First-principles data

F-containing As vacancy near the interface of Al2O3 on an As-terminated In0.5Ga0.5As(001) surface, 1.1 Å deep in In0.5Ga0.5As, interface 1, top As-terminated In0.5Ga0.5As(001)/Al2O3 interface by r2SCAN meta-GGA (remark: one site in one model; not checked against measurements) -> E_bind(F) referenced to F interstitial 8.6 Å deep in In0.5Ga0.5As, EF at valence-band maximum of In0.5Ga0.5As, positive for binding 2.60 eV, dissociation energy to interstitial F 8.6 Å inside the In0.5Ga0.5As, Fermi level at the middle of the In0.5Ga0.5As band gap 2.41 eV, binding energy (positive if bound) relative to interstitial F 8.6 Å into the In0.5Ga0.5As, Fermi level at the CBM of In0.5Ga0.5As 2.22 eV